First-principles data

crystal & space group & system & method & CQ(⁶⁹Ga) [MHz] & site spin magnetisation (Voronoi-cell integration) [electrons] \\
\hline
monoclinic IGZO (InGaZnO4) & P2/m, no. 10 & Li atom occupying a Zn lattice site next to a N atom occupying an O lattice site, Ga and Zn ordered in rows, charge +3, spin 1/2, on the O site with 2 Ga and 2 Zn at a mean 1.99 Å, about C1 symmetry, nucleus: Ga with 5 O at 1.86 to 2.12 Å, 3.25 Å from the atom with the most spin & DD-PBE0 on HSE06 geometries & 41.9 & 0.006 \\